Computed values

At the DFT (PBEsol) level, tetragonal Ni7Al in I4/mmm (+0.75% biaxial strain parallel to (100)) shows a lowest optical phonon at the zone centre (negative if imaginary) of 149.2 cm⁻¹.
According to PBEsol+D3(BJ), hexagonal copper aluminum sulfide in P6_3/mmc has a lowest optical phonon at the zone centre (negative if imaginary) of 11.28 cm⁻¹, a mean electronic relative permittivity of 7.308 and a long-wavelength refractive index (mean over directions) of 2.703. In the lab, CuAlS2 (chalcopyrite, I-42d) shows a refractive index of 2.4.
According to BEEF-vdW, monoclinic NaVOCl4 in C2 has a lowest optical phonon at the zone centre (negative if imaginary) of 57.42 cm⁻¹.
According to PET-MAD-S 1.6 (machine-learned potential), tetragonal BaCaZn in P4/mmm has a lowest optical phonon at the zone centre (negative if imaginary) of 37.97 cm⁻¹.
At the DFT (r2SCAN) level, Co4PtNi in P6/mmm (at 12 GPa) shows a lowest optical phonon at the zone centre (negative if imaginary) of -56.36 cm⁻¹.
According to EAM (force field), orthorhombic W5Ag in Cmmm (+2% biaxial strain parallel to (001)) has a lowest optical phonon at the zone centre (negative if imaginary) of 113.1 cm⁻¹.
According to DFT (PBEsol), orthorhombic Ti2VMoSi4 in Pmm2 has a lowest optical phonon at the zone centre (negative if imaginary) of 120.1 cm⁻¹, an electron-phonon coupling constant λ of 0.507 and an electrons' mean free path at 300 K of 6.318 nm.
At the PET-OMAD-S (machine-learned potential) level, trigonal Zn2ZrN2 in P-3m1 shows a lowest optical phonon at the zone centre (negative if imaginary) of 32.17 cm⁻¹.